Computed values

When thortveitite-type Y₂Si₂O₇ (-1% biaxial strain parallel to (001)) is calculated with HISS, the calculated energy band gap is 7.60 eV.
We ran DD-RSH-CAM on ordered Ga₀.₅Al₀.₅Te in P6̄m2 and found that its calculated energy band gap is 1.48 eV.
We ran PBE0 on Hf₃Ge₃N₈ in R3̄m and found that its calculated energy band gap is 3.20 eV.
We ran HSE06 on Cu₂PtLa in R3m (cell parameters taken from LaNiCu₂) and found that its calculated energy band gap is 0.00 eV.